First-principles data

Within HSE06 on r2SCAN+rVV10 geometries, TiO₂ in the anatase structure with 1 O vacancy accompanying 2 O-site N per 8 formula units (most stable of the configurations tested, unstressed C2/m structure) (remark: not checked against measurements) is found to have a calculated E_gap of 2.9 eV.
(cyclopentadienyl)tris(dimethylamido)hafnium adsorbed on a full inhibitor layer of 2,2,6,6-tetramethyl-3,5-heptanedione (enol) (bound by Hthd → C11H19O2* + ½ H2; 1.3 per nm²) on clean copper (111) surface (1.48 nm² supercell) was studied in r2SCAN+rVV10 (remark: not checked against measurements; the inhibitors move aside, over an unknown barrier), where its ΔE_ads for the molecularly adsorbed state (negative = stable) equals -0.97 eV.
CH₃C(CH₂)NH₂ on the (0001) surface of cobalt was studied in r2SCAN+rVV10//rev-vdW-DF2 (remark: the same calculation in rev-vdW-DF2 missed its lab check), where its adsorption energy E_ads (negative = bound) equals -1.63 eV and its formation energy relative to CH₄(g), NH₃(g) and H₂(g) equals 2.02 eV.
the reaction Al(CH3CH(CH2)CH3)2(Me-amd)* → Al(CH3CH(CH2)CH3)(Me-amd)* + CH3CH(CH2)CH3* on Al/Ir-terminated IrAl(110) (Me-amd: N,N'-dimethylacetamidinate) was studied in RPBE//rev-vdW-DF2, where its transition-state energy relative to the adsorbed reactant equals 0.20 eV and its transition-state energy referenced to the vapor-phase reactant equals 0.28 eV.
Within LAK on r2SCAN geometries, an O atom (bonded to 1 In and 3 Zn; 2.70 Å from the defect) at interstitial H (charge -1; as a hydroxyl; nearest metals Zn at 2.2 Å, Zn at 2.4 Å, Zn at 2.4 Å, Zn at 2.4 Å and Zn at 2.4 Å) in amorphous In-Zn oxide (In:Zn = 1:3) (remark: such values missed their lab check; a learned potential made the glass; it may ionize in a larger cell; metals trap two of the electrons, and in HSE06 such forms are almost never as stable as charge +1) is found to have a ¹⁷O quadrupolar coupling constant C_Q of -1.01 MHz.
Within r²SCAN, the aluminum self-interstitial diffusing along the symmetrical Σ3 (111)[1-10] tilt boundary in CsCl-structured RhAl (remark: not checked against measurements) is found to have a segregation energy referenced to the identical defect in bulk RhAl (negative values favor segregation) of -6.82 eV.
An ordered monolayer of the alkyne C8H6 (R-C≡CH → RCC* + ½ H2, R = phenyl) on bare Ru(0001) substrate (grafting density 3.17 molecules/nm², 1 per simulation cell) was studied in rev-vdW-DF2 (remark: not checked against measurements), where its average reaction energy per adsorbate (uncoated surface and gas as reference, negative = favourable) equals -2.87 eV, its monolayer formation energy per unit area from the uncoated surface and the gas (negative if favourable) equals -9.1 eV/nm² and its WF of the uncoated surface equals 5.35 eV.
Within r2SCAN+rVV10, the etch step *Al + *OH + HF(g) + NH3(g) → *Al-F + H2O(g) + NH3(g) (HF turning OH into H2O, with NH3 as the proton's relay) on amorphous Al₂O₃ with an OH coverage of 7.2 nm⁻² (1.11 nm² surface cell) (remark: not checked against measurements; a barrierless path may exist; one patch of a glass that a learned potential made; the surface is metastable, as it has a lower form) is found to have an Ea from the adsorbed state of 0.34 eV, an energy of the transition state relative to the isolated reactants of -1.38 eV, a reverse activation energy from the adsorbed products of 0.48 eV and an overall barrier including desorption (largest rise from any state to a later one) of 1.20 eV.
The reaction Si-O + HF → Si-F + H-O of one molecule with one Si-O bond in amorphous phase of Zn₂SiO₄ (attack on Si with 4 O ligands, at one bond of length 1.6 Å selected for a low TS, leaving O attached to 1 Si and 1 Zn at 109° relative to the bond) was studied in r2SCAN on r2SCAN+rVV10 geometries (remark: barely checked against measurements; a learned potential made the glass; other bonds change too; probably about 0.2 eV too low, to judge by coupled cluster on molecules; the search is unsure in glasses with a metal; a higher saddle may lie on the way), where its saddle-point energy (isolated molecule + pristine glass taken as zero) equals -0.42 eV.
Within B3LYP-D4/C-PCM, the first transition state in the aqueous cleavage of the Si-Si bond of SiH2(OH)-Si(SiH3)(GeH3)2 (a cluster model of SiGe) by HF (3 further explicit waters, etchant at 1 mol/L, associative path; at this point: Si-F forms and 2 H transfers) is found to have a Si(central)–Si(leaving) bond length of 2.367 Å, a magnitude of the unstable-mode frequency of 540 cm-1, a length of the partially formed Si-F bond of 1.955 Å and an angle between the forming bond and the leaving-group bond of 86 degrees.
anatase TiO2 with 2 In for Ti and 1 Mo for Ti in 8 formula units (lowest arrangement found, stress-free, space group P1, the ideal anatase cell's axes a ≤ b) was studied in r2SCAN+rVV10 (remark: this method missed its lab check; the cell is polar, so this may be a frozen ferroelectric's response), where its ω_soft (E ∥ a) equals 153 cm-1, its wavenumber of the soft transverse optical phonon polarised along b equals 48 cm-1, its wavenumber of the soft transverse optical phonon polarised along c equals 380 cm-1, its relative contribution of the soft mode to the lattice dielectric constant along a equals 0.10, its soft-mode share of the b-axis lattice permittivity equals 0.14 and its fractional soft-mode contribution to ε_ion along c equals 0.19.
The reaction SiH4(g) + Cl* → H* + SiH3Cl(g) (exchange with a surface group; the two bonds swap partners) at a surface Si atom on Cl/Si(001)-(2×1) with ε∥ = −1.5% (2.29 nm² surface cell) was studied in transition-state theory on RPBE//r2SCAN+rVV10 (remark: not checked against measurements), where its log10 of the reaction rate per free site in s⁻¹ from the gas at 1 Torr and 400 °C equals -14.0, its log10 of the reaction rate per free site in s⁻¹ from the gas at 1 Torr and 600 °C equals -10.1, its log10 of the reaction rate per free site in s⁻¹ from the gas at 1 Torr and 800 °C equals -7.6 and its log10 of the reaction rate per free site in s⁻¹ from the gas at 1 Torr and 1000 °C equals -5.8.
An O atom (bonded to 3 In at 2.06 to 2.18 Å) (the lower in coupling of 2 such) in amorphous In-Ga-Zn oxide (In:Ga:Zn = 10:1:1) (defect-free, quenched sample 1) was studied in HSE06 on r2SCAN geometries (remark: such values missed their lab check; a learned potential made the glass), where its ¹⁷O quadrupolar coupling constant C_Q equals -4.23 MHz.
A Zn atom (bonded to 4 O; 3.90 Å from the defect) at an O vacancy (charge 0; the missing O was bonded to 3 In and 1 Ga; nearest metals Ga at 1.6 Å, In at 1.9 Å, In at 2.4 Å, In at 2.4 Å and Ga at 3.5 Å) in amorphous mixed oxide of indium, gallium and zinc in the atomic proportions 2:1:2 was studied in r²SCAN (remark: not checked against measurements; a learned potential made the glass; with the core hole its sign may differ), where its Zn 1s binding energy shift in the initial-state approximation, relative to the Zn mean in the pristine film equals 0.27 eV and its ΔEB(Zn 1s, initial state) with respect to the same site in the defect-free cell equals -0.07 eV.
the reaction Cu(P(CH3)3)(acac)(g) + 9/2 [AlH(CH3)2]2(g) → CuAl2(s) + AlH2(acac)(g) + 6 Al(CH3)3(g) + P(CH3)3(g) + 7/2 H2(g) (acac: acetylacetonate) was studied in ωB97M(2) with measured sublimation enthalpies and rev-vdW-DF2's formation energy of the solid (remark: the same calculation in ωB97M-V missed its lab check), where its enthalpy change of the reaction at 298 K equals 1.23 eV.
the conversion of adsorbed Ni(acac)2 and adsorbed O to adsorbed Ni(CH₃C(O)CHC(CH₂)O)(acac) and adsorbed OH on Ni(111) (acac: acetylacetonate) was studied in harmonic transition-state theory on r2SCAN+rVV10//rev-vdW-DF2 (remark: the same calculation in rev-vdW-DF2 missed its lab check on barriers; its magnetic state may differ from rev-vdW-DF2's; the barrier may be too low, as DFT didn't follow the whole path), where its log10 of the site-normalized forward rate constant in s⁻¹ at unit coverages, 200 °C equals 10.0, its log10 of the site-normalized forward rate constant in s⁻¹ at unit coverages, 300 °C equals 10.6, its log10 of the site-normalized forward rate constant in s⁻¹ at unit coverages, 400 °C equals 11.0 and its 300 °C reverse rate constant per site at unit coverages, log10(k/s⁻¹) equals 4.5.